When neutral Va_Ag (next to 2 Ag, 3 Hf and 6 Zn) in hexagonal ZnAgHf in P-62m, #189 (27-atom host supercell) is calculated with PBEsol, the average DOS within approximately ±0.4 eV of the Fermi level is 0.627 states/eV per atom.

When trigonal Ag3Rh2Mg4 in P-3m1, #164 is calculated with HSE06, the average DOS within approximately ±0.4 eV of the Fermi level is 0.232 states/eV per atom.